DFT results

trigonal ordered Ge0.5Sn0.5Ta2C2 (P3m1), +3.38% shear strain between [11-20] and [1-100] by PBEsol -> computed band gap 0.00 eV
orthorhombic molybdenum rhenium sulfide Mo3ReS8 (Pmm2), +0.5% uniaxial strain along [001] by PBE+D3(BJ) -> computed band gap 0.00 eV
tetragonal barium cadmium oxide Ba4CdO5 (I4/mmm), on the lattice of Ba4SrO5 by WC -> computed band gap 1.63 eV
monoclinic H2CdGeO4 (Pm), -3% biaxial strain in the (001) plane by PBEsol -> computed band gap 1.43 eV
Ti2PtPdSi2 (Pmn21), +2.4% uniaxial strain along [001] by PBEsol -> computed band gap 0.00 eV
tetragonal TlGaTeSe (P4/mbm) by HSE06@PBE -> computed band gap 0.80 eV
Li3V3S5Se (Cm), +1.5% biaxial strain in the (001) plane by PBEsol -> computed band gap 0.00 eV
tetragonal magnesium lead selenide Mg2Pb3Se5 (I4/mmm), +0.8% uniaxial strain along [100] by PBE -> computed band gap 0.66 eV
rhombohedral bismuth manganese scandium oxide BiMn2ScO6 (R3), -2.4% biaxial strain in the (0001) plane by HSE06 -> computed band gap 0.88 eV
Cd3STe2 (Cm) by r2SCAN -> computed band gap 0.71 eV
monoclinic ordered Ta0.5Nb0.5VO5 (Pm), -1.2% biaxial strain in the (100) plane by r2SCAN -> computed band gap 2.12 eV
monoclinic rubidium iron telluride RbFeTe2 (C2/c), -0.75% biaxial strain in the (100) plane by r2SCAN -> computed band gap 0.73 eV